Q: What does strained cells' levels (r2SCAN, without spin-orbit coupling) give for Ca3Ga2P4 (C2/c, monoclinic)?
A: The hole deformation potential is 1.8 eV.

Task: estimate the r2SCAN meta-GGA result for Sn3Te3Y10 (P-62m, hexagonal).
Answer: atomic volume 28 Å³/atom

Task: estimate the G0W0@r2SCAN result for Ga2MgS2Se2 (R-3m, rhombohedral) (start: r²SCAN, carriers: electrons).
Answer: G0W0 electron effective mass along the lightest direction 0.15 m0, electron effective mass m* from one-shot GW along the axis of largest mass 0.33 m0, assured G0W0 electron DOS effective mass 0.19 m0, G0W0 Fermi surface complexity factor for electrons 1.1 and assured G₀W₀ conduction-band complexity factor 1.1

Q: What does r2SCAN+rVV10, for its lowest face give for CuGe4Y2 (Amm2, orthorhombic)?
A: The specific surface energy is 1.15 J m⁻² and the workfunction ϕ is 4.33 eV.

Task: estimate the DFT (PBEsol) result for PtTiZn2 (Fm-3m, cubic).
Answer: atomic volume 14 Å³/atom

Q: What does r2SCAN meta-GGA give for the (010) facet of Ag2Ca3Sn3 (Cmcm, orthorhombic)?
A: The surface energy is 0.6 J m⁻².

Q: What does r2SCAN+rVV10 give for Ag2HgSe3SnTe (Cm, monoclinic)?
A: The minimum Grüneisen parameter of zone-center modes above 50 cm⁻¹ is -1.00, the mode Grüneisen parameter γi for the highest zone-centre optical mode is 1.47, the dω/dP of the highest Raman-active mode is 8.62 cm⁻¹ per GPa, the pressure coefficient dν/dP of the highest optical mode at Γ is 8.62 cm⁻¹ per GPa, the highest zone-centre vibrational wavenumber excluding the longitudinal-optical (LO) shift is 229 cm^-1 and the bulk modulus under hydrostatic pressure is 39 GPa.

Q: What does r2SCAN meta-GGA give for N2SmTa (Pnma, orthorhombic) (remark: 4f moments left out)?
A: The magnetic moment per atom is 0.0 μ_B/atom.